First-principles data

r2SCAN+rVV10 run on a-SiO2 (4.1 OH/nm²), band of the umbrella of CH3 bonded to O (2 modes per cell) at the reacting site after the step O-H* + O-Hf(OMe)3* → (O)2Hf(OMe)2* + MeOH (earlier: Hf(OMe)4 monomer binds at O-H and loses OMe as MeOH), cell area 1.5 nm² (remark: such values missed their lab check in r2SCAN+rVV10; one small patch, and a learned potential made the glass; the product may have lower forms) finished: intensity-weighted ⟨ν̃_harm⟩ = 1471 1/cm, harmonic frequency of the deuterated isotopologue (D replacing H) = 1095 1/cm